First-principles data

Within a learned potential, on slabs that it relaxed and DFT didn't, Y2NiCuC2 (space group I4/mmm) (face: (0 0 1)) is found to have a mean surface energy of the equilibrium shape, from slabs that a learned potential relaxed and DFT didn't of 1.63 J/m², a share of the equilibrium shape on its main form of face, from slabs that a learned potential relaxed and DFT didn't of 47 %, a flatness of the equilibrium shape, from slabs that a learned potential relaxed and DFT didn't of 1, an elongation of the equilibrium shape, from slabs that a learned potential relaxed and DFT didn't of 1.34, a sphericity of the equilibrium shape, from slabs that a learned potential relaxed and DFT didn't of 0.92 and a share of the equilibrium shape on {001}, from slabs that a learned potential relaxed and DFT didn't of 11 %. Within a learned potential, on slabs that it relaxed and DFT didn't, ReAs₂ (space group #194) (face: (0 0 1)) is found to have a mean surface energy of the equilibrium shape, from slabs that a learned potential relaxed and DFT didn't of 0.56 J/m², a share of the equilibrium shape on its main form of face, from slabs that a learned potential relaxed and DFT didn't of 71 %, a flatness of the equilibrium shape, from slabs that a learned potential relaxed and DFT didn't of 1.06, an elongation of the equilibrium shape, from slabs that a learned potential relaxed and DFT didn't of 1, a sphericity of the equilibrium shape, from slabs that a learned potential relaxed and DFT didn't of 0.90 and a share of the equilibrium shape on {001}, from slabs that a learned potential relaxed and DFT didn't of 29 %. Within a learned potential, on slabs that it relaxed and DFT didn't, Hf (space group #189) is found to have a mean surface energy of the equilibrium shape, from slabs that a learned potential relaxed and DFT didn't of 1.84 J/m², a share of the equilibrium shape on its main form of face, from slabs that a learned potential relaxed and DFT didn't of 40 %, a flatness of the equilibrium shape, from slabs that a learned potential relaxed and DFT didn't of 1.22, an elongation of the equilibrium shape, from slabs that a learned potential relaxed and DFT didn't of 1 and a sphericity of the equilibrium shape, from slabs that a learned potential relaxed and DFT didn't of 0.95. AlTi2O5F (space group I4/m) was studied in a learned potential, on slabs that it relaxed and DFT didn't, where its mean surface energy of the equilibrium shape, from slabs that a learned potential relaxed and DFT didn't equals 0.86 J/m², its share of the equilibrium shape on its main form of face, from slabs that a learned potential relaxed and DFT didn't equals 57 %, its flatness of the equilibrium shape, from slabs that a learned potential relaxed and DFT didn't equals 1, its elongation of the equilibrium shape, from slabs that a learned potential relaxed and DFT didn't equals 1.8 and its sphericity of the equilibrium shape, from slabs that a learned potential relaxed and DFT didn't equals 0.87. K2CuCrF6 (space group Fm-3m) was studied in a learned potential, on slabs that it relaxed and DFT didn't, where its mean surface energy of the equilibrium shape, from slabs that a learned potential relaxed and DFT didn't equals 0.41 J/m², its share of the equilibrium shape on its main form of face, from slabs that a learned potential relaxed and DFT didn't equals 78 %, its flatness of the equilibrium shape, from slabs that a learned potential relaxed and DFT didn't equals 1, its elongation of the equilibrium shape, from slabs that a learned potential relaxed and DFT didn't equals 1 and its sphericity of the equilibrium shape, from slabs that a learned potential relaxed and DFT didn't equals 0.91. La₂Sn₂O₇ pyrochlore was studied in a learned potential, on slabs that it relaxed and DFT didn't, where its mean surface energy of the equilibrium shape, from slabs that a learned potential relaxed and DFT didn't equals 1.45 J/m², its share of the equilibrium shape on its main form of face, from slabs that a learned potential relaxed and DFT didn't equals 100 %, its flatness of the equilibrium shape, from slabs that a learned potential relaxed and DFT didn't equals 1, its elongation of the equilibrium shape, from slabs that a learned potential relaxed and DFT didn't equals 1 and its sphericity of the equilibrium shape, from slabs that a learned potential relaxed and DFT didn't equals 0.90. InS (space group #194) was studied in a learned potential, on slabs that it relaxed and DFT didn't, where its mean surface energy of the equilibrium shape, from slabs that a learned potential relaxed and DFT didn't equals 0.31 J/m², its share of the equilibrium shape on its main form of face, from slabs that a learned potential relaxed and DFT didn't equals 71 %, its flatness of the equilibrium shape, from slabs that a learned potential relaxed and DFT didn't equals 4.47, its elongation of the equilibrium shape, from slabs that a learned potential relaxed and DFT didn't equals 1 and its sphericity of the equilibrium shape, from slabs that a learned potential relaxed and DFT didn't equals 0.64. Within a learned potential, on slabs that it relaxed and DFT didn't, Rh₇AsP₃ (space group #139) is found to have a mean surface energy of the equilibrium shape, from slabs that a learned potential relaxed and DFT didn't of 1.07 J/m², a share of the equilibrium shape on its main form of face, from slabs that a learned potential relaxed and DFT didn't of 66 %, a flatness of the equilibrium shape, from slabs that a learned potential relaxed and DFT didn't of 3.75, an elongation of the equilibrium shape, from slabs that a learned potential relaxed and DFT didn't of 1 and a sphericity of the equilibrium shape, from slabs that a learned potential relaxed and DFT didn't of 0.69. Within a learned potential, on slabs that it relaxed and DFT didn't, Ba₃Ca₂Bi₃ (space group #193) (face: (0 0 1)) is found to have a mean surface energy of the equilibrium shape, from slabs that a learned potential relaxed and DFT didn't of 0.52 J/m², a share of the equilibrium shape on its main form of face, from slabs that a learned potential relaxed and DFT didn't of 46 %, a flatness of the equilibrium shape, from slabs that a learned potential relaxed and DFT didn't of 1, an elongation of the equilibrium shape, from slabs that a learned potential relaxed and DFT didn't of 1, a sphericity of the equilibrium shape, from slabs that a learned potential relaxed and DFT didn't of 0.94 and a share of the equilibrium shape on {001}, from slabs that a learned potential relaxed and DFT didn't of 12 %. Within a learned potential, on slabs that it relaxed and DFT didn't, Tl₂NbV₅O₁₆ (space group #11) is found to have a mean surface energy of the equilibrium shape, from slabs that a learned potential relaxed and DFT didn't of 0.40 J/m², a share of the equilibrium shape on its main form of face, from slabs that a learned potential relaxed and DFT didn't of 32 %, a flatness of the equilibrium shape, from slabs that a learned potential relaxed and DFT didn't of 2.08, an elongation of the equilibrium shape, from slabs that a learned potential relaxed and DFT didn't of 1.08 and a sphericity of the equilibrium shape, from slabs that a learned potential relaxed and DFT didn't of 0.84. SrCdZn₃Se₅ (space group #198) (face: (2 1 1)) was studied in a learned potential, on slabs that it relaxed and DFT didn't, where its mean surface energy of the equilibrium shape, from slabs that a learned potential relaxed and DFT didn't equals 0.53 J/m², its share of the equilibrium shape on its main form of face, from slabs that a learned potential relaxed and DFT didn't equals 72 %, its flatness of the equilibrium shape, from slabs that a learned potential relaxed and DFT didn't equals 1, its elongation of the equilibrium shape, from slabs that a learned potential relaxed and DFT didn't equals 1, its sphericity of the equilibrium shape, from slabs that a learned potential relaxed and DFT didn't equals 0.94 and its share of the equilibrium shape on {211}, from slabs that a learned potential relaxed and DFT didn't equals 3 %. Within a learned potential, on slabs that it relaxed and DFT didn't, NaLi₅Cu₃Sn₃ (space group #156) is found to have a mean surface energy of the equilibrium shape, from slabs that a learned potential relaxed and DFT didn't of 0.43 J/m², a share of the equilibrium shape on its main form of face, from slabs that a learned potential relaxed and DFT didn't of 64 %, a flatness of the equilibrium shape, from slabs that a learned potential relaxed and DFT didn't of 3.33, an elongation of the equilibrium shape, from slabs that a learned potential relaxed and DFT didn't of 1 and a sphericity of the equilibrium shape, from slabs that a learned potential relaxed and DFT didn't of 0.70. Within a learned potential, on slabs that it relaxed and DFT didn't, Ca₃AlAs₃ (space group #62) is found to have a mean surface energy of the equilibrium shape, from slabs that a learned potential relaxed and DFT didn't of 0.83 J/m², a share of the equilibrium shape on its main form of face, from slabs that a learned potential relaxed and DFT didn't of 31 %, a flatness of the equilibrium shape, from slabs that a learned potential relaxed and DFT didn't of 1.13, an elongation of the equilibrium shape, from slabs that a learned potential relaxed and DFT didn't of 1.22 and a sphericity of the equilibrium shape, from slabs that a learned potential relaxed and DFT didn't of 0.90. Pd₃₃Se₄ (space group #38) was studied in a learned potential, on slabs that it relaxed and DFT didn't, where its mean surface energy of the equilibrium shape, from slabs that a learned potential relaxed and DFT didn't equals 0.95 J/m², its share of the equilibrium shape on its main form of face, from slabs that a learned potential relaxed and DFT didn't equals 61 %, its flatness of the equilibrium shape, from slabs that a learned potential relaxed and DFT didn't equals 3.38, its elongation of the equilibrium shape, from slabs that a learned potential relaxed and DFT didn't equals 1 and its sphericity of the equilibrium shape, from slabs that a learned potential relaxed and DFT didn't equals 0.73. KZr2Se4 (space group Cmcm) was studied in a learned potential, on slabs that it relaxed and DFT didn't, where its mean surface energy of the equilibrium shape, from slabs that a learned potential relaxed and DFT didn't equals 0.56 J/m², its share of the equilibrium shape on its main form of face, from slabs that a learned potential relaxed and DFT didn't equals 37 %, its flatness of the equilibrium shape, from slabs that a learned potential relaxed and DFT didn't equals 1.22, its elongation of the equilibrium shape, from slabs that a learned potential relaxed and DFT didn't equals 1.01 and its sphericity of the equilibrium shape, from slabs that a learned potential relaxed and DFT didn't equals 0.90. CaNiO₃ (space group #62) was studied in a learned potential, on slabs that it relaxed and DFT didn't, where its mean surface energy of the equilibrium shape, from slabs that a learned potential relaxed and DFT didn't equals 1.05 J/m², its share of the equilibrium shape on its main form of face, from slabs that a learned potential relaxed and DFT didn't equals 52 %, its flatness of the equilibrium shape, from slabs that a learned potential relaxed and DFT didn't equals 1.16, its elongation of the equilibrium shape, from slabs that a learned potential relaxed and DFT didn't equals 2.2 and its sphericity of the equilibrium shape, from slabs that a learned potential relaxed and DFT didn't equals 0.85. Pd22Se3 (space group C222) was studied in a learned potential, on slabs that it relaxed and DFT didn't, where its mean surface energy of the equilibrium shape, from slabs that a learned potential relaxed and DFT didn't equals 0.87 J/m², its share of the equilibrium shape on its main form of face, from slabs that a learned potential relaxed and DFT didn't equals 61 %, its flatness of the equilibrium shape, from slabs that a learned potential relaxed and DFT didn't equals 3.51, its elongation of the equilibrium shape, from slabs that a learned potential relaxed and DFT didn't equals 1 and its sphericity of the equilibrium shape, from slabs that a learned potential relaxed and DFT didn't equals 0.72. Within a learned potential, on slabs that it relaxed and DFT didn't, NH₄MgF₃ (space group #140) (face: (0 0 1)) is found to have a mean surface energy of the equilibrium shape, from slabs that a learned potential relaxed and DFT didn't of 0.58 J/m², a share of the equilibrium shape on its main form of face, from slabs that a learned potential relaxed and DFT didn't of 33 %, a flatness of the equilibrium shape, from slabs that a learned potential relaxed and DFT didn't of 1, an elongation of the equilibrium shape, from slabs that a learned potential relaxed and DFT didn't of 1.09, a sphericity of the equilibrium shape, from slabs that a learned potential relaxed and DFT didn't of 0.94 and a share of the equilibrium shape on {001}, from slabs that a learned potential relaxed and DFT didn't of 15 %. Hf2CuBi2 (space group I4/mmm) was studied in a learned potential, on slabs that it relaxed and DFT didn't, where its mean surface energy of the equilibrium shape, from slabs that a learned potential relaxed and DFT didn't equals 0.44 J/m², its share of the equilibrium shape on its main form of face, from slabs that a learned potential relaxed and DFT didn't equals 59 %, its flatness of the equilibrium shape, from slabs that a learned potential relaxed and DFT didn't equals 3.24, its elongation of the equilibrium shape, from slabs that a learned potential relaxed and DFT didn't equals 1 and its sphericity of the equilibrium shape, from slabs that a learned potential relaxed and DFT didn't equals 0.73. Within a learned potential, on slabs that it relaxed and DFT didn't, Hf₄V₂O (space group #227) is found to have a mean surface energy of the equilibrium shape, from slabs that a learned potential relaxed and DFT didn't of 2.09 J/m², a share of the equilibrium shape on its main form of face, from slabs that a learned potential relaxed and DFT didn't of 32 %, a flatness of the equilibrium shape, from slabs that a learned potential relaxed and DFT didn't of 1, an elongation of the equilibrium shape, from slabs that a learned potential relaxed and DFT didn't of 1 and a sphericity of the equilibrium shape, from slabs that a learned potential relaxed and DFT didn't of 0.97. LiSr₂(SO₄)₂(OH) (space group #144) was studied in a learned potential, on slabs that it relaxed and DFT didn't, where its mean surface energy of the equilibrium shape, from slabs that a learned potential relaxed and DFT didn't equals 0.49 J/m², its share of the equilibrium shape on its main form of face, from slabs that a learned potential relaxed and DFT didn't equals 42 %, its flatness of the equilibrium shape, from slabs that a learned potential relaxed and DFT didn't equals 1, its elongation of the equilibrium shape, from slabs that a learned potential relaxed and DFT didn't equals 2.53 and its sphericity of the equilibrium shape, from slabs that a learned potential relaxed and DFT didn't equals 0.85. K₂Pd₃Ge₃ (space group #129) was studied in a learned potential, on slabs that it relaxed and DFT didn't, where its mean surface energy of the equilibrium shape, from slabs that a learned potential relaxed and DFT didn't equals 0.38 J/m², its share of the equilibrium shape on its main form of face, from slabs that a learned potential relaxed and DFT didn't equals 65 %, its flatness of the equilibrium shape, from slabs that a learned potential relaxed and DFT didn't equals 3.81, its elongation of the equilibrium shape, from slabs that a learned potential relaxed and DFT didn't equals 1 and its sphericity of the equilibrium shape, from slabs that a learned potential relaxed and DFT didn't equals 0.69. HfSnS₃ (space group #62) was studied in a learned potential, on slabs that it relaxed and DFT didn't, where its mean surface energy of the equilibrium shape, from slabs that a learned potential relaxed and DFT didn't equals 0.34 J/m², its share of the equilibrium shape on its main form of face, from slabs that a learned potential relaxed and DFT didn't equals 38 %, its flatness of the equilibrium shape, from slabs that a learned potential relaxed and DFT didn't equals 1.31, its elongation of the equilibrium shape, from slabs that a learned potential relaxed and DFT didn't equals 2.41 and its sphericity of the equilibrium shape, from slabs that a learned potential relaxed and DFT didn't equals 0.81. Within a learned potential, on slabs that it relaxed and DFT didn't, MgV₂O₆ (space group #60) is found to have a mean surface energy of the equilibrium shape, from slabs that a learned potential relaxed and DFT didn't of 0.55 J/m², a share of the equilibrium shape on its main form of face, from slabs that a learned potential relaxed and DFT didn't of 64 %, a flatness of the equilibrium shape, from slabs that a learned potential relaxed and DFT didn't of 1.02, an elongation of the equilibrium shape, from slabs that a learned potential relaxed and DFT didn't of 1.79 and a sphericity of the equilibrium shape, from slabs that a learned potential relaxed and DFT didn't of 0.85. AgAl₃P₂Te₂ (space group #115) (face: (0 0 1)) was studied in a learned potential, on slabs that it relaxed and DFT didn't, where its mean surface energy of the equilibrium shape, from slabs that a learned potential relaxed and DFT didn't equals 0.68 J/m², its share of the equilibrium shape on its main form of face, from slabs that a learned potential relaxed and DFT didn't equals 49 %, its flatness of the equilibrium shape, from slabs that a learned potential relaxed and DFT didn't equals 1.47, its elongation of the equilibrium shape, from slabs that a learned potential relaxed and DFT didn't equals 1, its sphericity of the equilibrium shape, from slabs that a learned potential relaxed and DFT didn't equals 0.90 and its share of the equilibrium shape on {001}, from slabs that a learned potential relaxed and DFT didn't equals 23 %. Within a learned potential, on slabs that it relaxed and DFT didn't, YAG (Y3Al5O12) (space group Ia-3d) is found to have a mean surface energy of the equilibrium shape, from slabs that a learned potential relaxed and DFT didn't of 2.11 J/m², a share of the equilibrium shape on its main form of face, from slabs that a learned potential relaxed and DFT didn't of 53 %, a flatness of the equilibrium shape, from slabs that a learned potential relaxed and DFT didn't of 1, an elongation of the equilibrium shape, from slabs that a learned potential relaxed and DFT didn't of 1 and a sphericity of the equilibrium shape, from slabs that a learned potential relaxed and DFT didn't of 0.97. BaPd₅Si (space group #123) was studied in a learned potential, on slabs that it relaxed and DFT didn't, where its mean surface energy of the equilibrium shape, from slabs that a learned potential relaxed and DFT didn't equals 1.00 J/m², its share of the equilibrium shape on its main form of face, from slabs that a learned potential relaxed and DFT didn't equals 45 %, its flatness of the equilibrium shape, from slabs that a learned potential relaxed and DFT didn't equals 1, its elongation of the equilibrium shape, from slabs that a learned potential relaxed and DFT didn't equals 1.24 and its sphericity of the equilibrium shape, from slabs that a learned potential relaxed and DFT didn't equals 0.92. Within a learned potential, on slabs that it relaxed and DFT didn't, ZrSn3O8 (space group P21212) is found to have a mean surface energy of the equilibrium shape, from slabs that a learned potential relaxed and DFT didn't of 1.70 J/m², a share of the equilibrium shape on its main form of face, from slabs that a learned potential relaxed and DFT didn't of 48 %, a flatness of the equilibrium shape, from slabs that a learned potential relaxed and DFT didn't of 1.12, an elongation of the equilibrium shape, from slabs that a learned potential relaxed and DFT didn't of 1.01 and a sphericity of the equilibrium shape, from slabs that a learned potential relaxed and DFT didn't of 0.94. Within a learned potential, on slabs that it relaxed and DFT didn't, ScC₈ (space group #191) is found to have a mean surface energy of the equilibrium shape, from slabs that a learned potential relaxed and DFT didn't of 1.30 J/m², a share of the equilibrium shape on its main form of face, from slabs that a learned potential relaxed and DFT didn't of 31 %, a flatness of the equilibrium shape, from slabs that a learned potential relaxed and DFT didn't of 2.01, an elongation of the equilibrium shape, from slabs that a learned potential relaxed and DFT didn't of 1 and a sphericity of the equilibrium shape, from slabs that a learned potential relaxed and DFT didn't of 0.88. NaZn3InTe5 (space group P213) was studied in a learned potential, on slabs that it relaxed and DFT didn't, where its mean surface energy of the equilibrium shape, from slabs that a learned potential relaxed and DFT didn't equals 0.32 J/m², its share of the equilibrium shape on its main form of face, from slabs that a learned potential relaxed and DFT didn't equals 100 %, its flatness of the equilibrium shape, from slabs that a learned potential relaxed and DFT didn't equals 1, its elongation of the equilibrium shape, from slabs that a learned potential relaxed and DFT didn't equals 1 and its sphericity of the equilibrium shape, from slabs that a learned potential relaxed and DFT didn't equals 0.90. Within a learned potential, on slabs that it relaxed and DFT didn't, Zr₃O (space group #167) is found to have a mean surface energy of the equilibrium shape, from slabs that a learned potential relaxed and DFT didn't of 2.11 J/m², a share of the equilibrium shape on its main form of face, from slabs that a learned potential relaxed and DFT didn't of 54 %, a flatness of the equilibrium shape, from slabs that a learned potential relaxed and DFT didn't of 1, an elongation of the equilibrium shape, from slabs that a learned potential relaxed and DFT didn't of 1.05 and a sphericity of the equilibrium shape, from slabs that a learned potential relaxed and DFT didn't of 0.97. Within a learned potential, on slabs that it relaxed and DFT didn't, V₂₈O₄₃ (space group #3) is found to have a mean surface energy of the equilibrium shape, from slabs that a learned potential relaxed and DFT didn't of 0.89 J/m², a share of the equilibrium shape on its main form of face, from slabs that a learned potential relaxed and DFT didn't of 62 %, a flatness of the equilibrium shape, from slabs that a learned potential relaxed and DFT didn't of 2.99, an elongation of the equilibrium shape, from slabs that a learned potential relaxed and DFT didn't of 1.03 and a sphericity of the equilibrium shape, from slabs that a learned potential relaxed and DFT didn't of 0.72.